Simulation summary

Formula, Symmetry, System, Theory, Remark, Result
O interstitial in amorphous In-Zn-O (In:Zn = 5:1), -, "site where the 0 charge state forms a peroxide anion, each O coordinated to two In, at 2.16 and 2.24 Å for one O and 2.16 and 2.28 Å for the other", HSE06 hybrid DFT, "a learned potential made the glass; not checked against measurements, and a related check on crystals missed; one site in one model; includes a lasting rearrangement of the glass", transition level above valence band (0/-2) 1.42 eV
H-adatom–W-vacancy complex in a free-standing 2H-WS2 monolayer, -, -, r²SCAN+rVV10, such values missed their lab check, transition level above valence band (-1/-2) 2.17 eV; transition level below conduction band (-1/-2) -0.20 eV; transition level relative to the vacuum level (-1/-2) -3.78 eV
c-Si, -, "nearest-neighbor B(Si)–Zn(Si) pair, N↑ − N↓ equivalent to 0 μB at q = -1 and 1 μB at q = -2", HSE06 hybrid DFT, the pair isn't bound at some charges, transition level above valence band (-1/-2) 0.83 eV; transition level below conduction band (-1/-2) 0.31 eV
intralayer Ti interstitial in free-standing monolayer 2H-MoS2, -, -, rev-vdW-DF2, the same atoms are lower as another defect; such values missed their lab check, transition level above valence band (+1/0) 0.26 eV; transition level below conduction band (+1/0) 1.47 eV; transition level relative to the vacuum level (+1/0) -5.90 eV; transition level above valence band (0/-1) 1.27 eV; transition level below conduction band (0/-1) 0.46 eV; transition level relative to the vacuum level (0/-1) -4.89 eV
2H-WSe2, -, point defect Bi(W), r²SCAN+rVV10 with HSE06 band edges, "spin-orbit coupling matters here, and is left out; a lower state may be missing; this method missed its lab check", transition level above valence band (0/-1) 0.55 eV; transition level below conduction band (0/-1) 0.96 eV
rutile GeO2, P42/mnm, Mg on Ge's site, HSE06 hybrid DFT, the host's gap may be too narrow, transition level above valence band (0/-1) 0.50 eV; transition level below conduction band (0/-1) 3.30 eV; transition level above valence band (-1/-2) 0.81 eV; transition level below conduction band (-1/-2) 3.00 eV
m-ZrO2, -, "nearest-neighbor F(O)–N(O) pair, lowest-energy configuration for each charge state", DD-r²SCAN, not checked against measurements, transition level above valence band (0/-1) 5.69 eV; pressure coefficient of the transition level's height above the valence band (0/-1) 22 meV/GPa; pressure coefficient of the transition level's depth below the conduction band (0/-1) -20 meV/GPa
4H-SiC, #186, "point defect W(Si), substitutional site 2a, coordination number 4 with C ligands, mean bond length at the site 1.88 Å", G₀W₀@r²SCAN + r²SCAN relaxation energies, "spin-orbit coupling matters here, and is left out; less sure for a partly filled d or f shell; the host's gap may be too narrow; not converged with the cell's size; not checked against measurements", transition level above valence band (+2/+1) 1.19 eV